coesite (SiO₂), neutral vacancy on the O sublattice (site 5 of 5), 24-atom cell, O-rich; LAK (remark: doubtful: it includes the strain energy of another functional's geometry); energy of formation 5.92 eV
NbWAlC [P6₃mc, hexagonal], neutral vacancy on the W sublattice, 32-atom cell, from the pure elements; DFT (PBE) (remark: doubtful: it includes the strain energy of another functional's geometry); energy of formation 1.39 eV
SiGe5N8 [R-3m], neutral N vacancy (next to 3 Ge and 1 Si), 28-atom cell, from the pure elements; DFT (PBEsol); energy of formation 2.57 eV
Ga₂AlN₃ [Cm, monoclinic], neutral Cu at an interstitial site, 36-atom cell, from the pure elements; RPBE+D3 (remark: doubtful: it includes the strain energy of another functional's geometry); energy of formation 6.63 eV
ordered Zr₀.₇₅Ti₀.₂₅N [Pmmm, orthorhombic], neutral vacancy on the Ti sublattice, 32-atom cell, from the pure elements; DFT-LDA (remark: doubtful: it includes the strain energy of another functional's geometry); energy of formation 3.74 eV
ordered Cd₀.₆Zn₀.₄O [R3̄m, rhombohedral], neutral Cd-on-Zn antisite defect, 30-atom cell, from the pure elements; MACE-MPA-0 (machine-learned potential); energy of formation 0.58 eV
RuPt₂ [Immm, orthorhombic], neutral vacancy on the Pt sublattice, 27-atom cell, Pt-rich; PET-OMat-S (machine-learned potential); energy of formation 1.52 eV
ordered Hf₀.₂₅Zr₀.₇₅O₂ [Amm2, orthorhombic], neutral Hf-on-Zr antisite defect (site 1 of 2), 24-atom cell, from the pure elements; DFT (PBE) (remark: doubtful: it includes the strain energy of another functional's geometry); energy of formation -0.16 eV
ordered Sb₂S₀.₅Se₁.₅Te [P1, triclinic], neutral vacancy on the Sb sublattice (site 3 of 4), 30-atom cell, from the pure elements; MS2 (remark: doubtful: it includes the strain energy of another functional's geometry); energy of formation 1.56 eV
CuAlSSe [Cm, monoclinic], neutral Se-on-S antisite defect, under -2.25% of biaxial strain in the (11-20) plane (on the ordered crystal's own axes), 36-atom cell, from the pure elements; DFT (PBEsol) (remark: doubtful: it includes the strain energy of another functional's geometry); energy of formation 0.68 eV
α-GaF₃, neutral interstitial F, 32-atom cell, F-rich; DFT (PBE) (remark: doubtful: it includes the strain energy of another functional's geometry); energy of formation 1.94 eV
Si₇C [P4̄3m, cubic], neutral H at an interstitial site, 32-atom cell, Si-rich; PET-OMat-S (machine-learned potential); energy of formation 0.24 eV
ReMoO₆ [P4mm, tetragonal], neutral vacancy on the O sublattice (next to 1 Mo and 1 Re), 32-atom cell, from the pure elements; DFT (PBE) (remark: doubtful); energy of formation 2.96 eV
ordered GaP₀.₇₅As₀.₂₅ [P4̄m2, tetragonal], neutral vacancy on the P sublattice (site 2 of 2), 32-atom cell, from the pure elements; PW91 (remark: doubtful: it includes the strain energy of another functional's geometry); energy of formation 3.23 eV
ordered W₀.₅Mo₀.₅S₁.₇₅Se₀.₂₅ [P3m1, trigonal], neutral vacancy on the S sublattice (site 2 of 7), 36-atom cell, from the pure elements; r²SCAN+D3(BJ); energy of formation 3.35 eV
ordered Ta₀.₅Nb₀.₅Ru₃ [P4/mmm, tetragonal], neutral vacancy on the Ta sublattice, 32-atom cell, from the pure elements; DFT-LDA; energy of formation 4.84 eV